First-principles data

Within HSE06, V$_{2}$WTi$_{2}$ [R$\bar{3}$m] is found to have a DOS within ~0.2 eV of E$_{F}$ of 1.012 states/eV per atom.
MgCd2Sn2Se5 [R3m] was studied in optB86b-vdW, where its DOS within ~0.2 eV of E$_{F}$ equals 0.047 states/eV per atom.
Within MS0, L12 Pt$_{3}$Sn [Pm$\bar{3}$m] (-2% (001) biaxial strain) is found to have a DOS within ~0.2 eV of E$_{F}$ of 0.288 states/eV per atom, an average band velocity magnitude at E$_{F}$ of 3.481 10⁵ m/s, a strain-induced change in total energy of 14.34 meV per atom and an average in-plane stress (tensile positive) of -6.964 GPa.
CdZnPb$_{2}$As$_{4}$ [I$\bar{4}$] (keeping the CdZnPb$_{2}$Sb$_{4}$ lattice) was studied in r2SCAN, where its DOS within ~0.2 eV of E$_{F}$ equals 0.106 states/eV per atom.
ScAu$_{5}$ [P4/mmm] (keeping the YAu$_{5}$ lattice) was studied in r2SCAN-L, where its DOS within ~0.2 eV of E$_{F}$ equals 0.395 states/eV per atom.
Within LDA, ScZrZn$_{4}$Ga$_{2}$ [P$\bar{6}$m2] is found to have a DOS within ~0.2 eV of E$_{F}$ of 0.521 states/eV per atom.
Within PBEsol, Y2Ti2GeSi [P4mm] is found to have a DOS within ~0.2 eV of E$_{F}$ of 1.075 states/eV per atom, an isotropic shear modulus μ (Hill approximation) of 50.69 GPa, an E$_{Hill}$ of 129.1 GPa, a single-crystal elastic constant C11 of 144.1 GPa, a single-crystal elastic constant C12 of 85.70 GPa and a single-crystal elastic constant C13 of 58.30 GPa.
SnZrS3Se [Cm] was studied in PBEsol+SOC, where its DOS within ~0.2 eV of E$_{F}$ equals 0.154 states/eV per atom.
Within SG4, LuScZnIn [I4/mmm] (-1.5% (110) biaxial strain) is found to have a DOS within ~0.2 eV of E$_{F}$ of 0.694 states/eV per atom, a strain-induced change in total energy of 2.433 meV per atom and an average in-plane stress (tensile positive) of -1.272 GPa.
yuanjiangite (AuSn) was studied in HSE06, where its DOS within ~0.2 eV of E$_{F}$ equals 0.316 states/eV per atom and its average band velocity magnitude at E$_{F}$ equals 11.59 10⁵ m/s.
Within HSE06, WSi [P4/nmm] (+1% [100] uniaxial strain) is found to have a DOS within ~0.2 eV of E$_{F}$ of 0.198 states/eV per atom, an average band velocity magnitude at E$_{F}$ of 5.004 10⁵ m/s, a strain-induced change in total energy of 1.366 meV per atom and a σ$_{uniaxial}$ (tensile > 0) of 2.975 GPa.
Ti2VMoN2 [Imm2] (-3% uniaxial strain along [001]) was studied in r2SCAN, where its DOS within ~0.2 eV of E$_{F}$ equals 0.662 states/eV per atom, its strain-induced change in total energy equals 6.379 meV per atom and its σ$_{uniaxial}$ (tensile > 0) equals -5.496 GPa.